Simulation summary

## Ge2HfZrO6 (Pc), 2 + 2 superlattice
HSE results
mean distance from Hf to its 6 nearest neighbours: 2.097 Å
mean distance from Zr to its 6 nearest neighbours: 2.118 Å

## monoclinic HfTaO4 (P2/m, #10)
r2SCAN+D3(BJ) results
mean distance from Hf to its 6 nearest neighbours: 2.085 Å

## monoclinic HfMoTa2O8 (P2/m, #10), 1/1 superlattice
r2SCAN+D3(BJ) results
mean distance from Hf to its 6 nearest neighbours: 2.069 Å
mean distance from Mo to its 6 nearest neighbours: 2.130 Å